First-principles data

Q: What does optB88-vdW//r²SCAN+rVV10 give for the reaction O-H* + Hf(NMe2)4 → O-Hf(NMe2)3* + HNMe2 (Hf(NMe2)4 = tetrakis(dimethylamido)hafnium) at a full inhibitor layer of p-toluidine (bound by toluidine + OH* → C7H8N* + H2O; 4.2 per nm²), less one molecule per cell, on amorphous HfO₂ with 6.7 OH/nm² (lateral cell area: 1.19 nm²) (remark: not checked against measurements; one patch of a glass that a learned potential made)?
A: The reaction energy (from the separated reactants to the separated products) is -0.11 eV.

Task: estimate the r²SCAN+rVV10 result for the reaction [C7H6O]* + Mo(CO)6 → [C7H6O]Mo(CO)5* + CO at a full inhibitor layer of benzaldehyde (bound by benzaldehyde → benzaldehyde*; 2.2 per nm²), less one molecule per cell, on bare TiN(100) (1.78 nm² cell) (remark: not checked against measurements; its electronic state is in doubt).
Answer: reaction energy (from the separated reactants to the adsorbed products) -0.57 eV and reaction energy (from the separated reactants to the separated products) -0.24 eV

Task: estimate the HSE06-D3(BJ)//r²SCAN+rVV10 result for the reaction [C6H5O]* + Ru(tmm)(CO)3 → [C6H5O]Ru(tmm)(CO)2* + CO (Ru(tmm)(CO)3 = tricarbonyl(trimethylenemethane)ruthenium) at a full inhibitor layer of phenol (bound by phenol + OH* → C6H5O* + H2O; 4.1 per nm²), less one molecule per cell, on amorphous SiO₂ with 4.1 OH/nm² (lateral cell area: 1.45 nm²) (remark: not checked against measurements; one patch of a glass that a learned potential made; the slab has a lower form).
Answer: reaction energy (from the separated reactants to the adsorbed products) 1.77 eV and reaction energy (from the separated reactants to the separated products) 1.93 eV

Task: estimate the rev-vdW-DF2//r²SCAN+rVV10 result for the reaction C7H18NSi* → CH2* + C6H16NSi* at a full inhibitor layer of (diethylamino)trimethylsilane (bound by SiMe3(NEt2) → SiC7H18N* + ½ H2; 1.9 per nm²) on bare Ru(0001) surface (lateral cell area: 1.57 nm²) (remark: r2SCAN+rVV10 missed its lab check on layers' densities and losses; the products may lie far above their lowest places).
Answer: reaction energy (to the adsorbed products) -0.13 eV

Q: What does r²SCAN+rVV10 give for the reaction Hf(NMe2)4 → C8H23HfN4* + H* (by C-H scission; Hf(NMe2)4 = tetrakis(dimethylamido)hafnium) at a full inhibitor layer of (tert-butyl)(dimethylamino)dimethylsilane (bound by SiMe2(tBu)(NMe2) → SiC8H20N* + ½ H2; 2.0 per nm²), less one molecule per cell, on bare W(110) surface (lateral cell area: 1.48 nm²) (remark: not checked against measurements)?
A: The reaction energy (from the separated reactants to the adsorbed products) is -2.77 eV.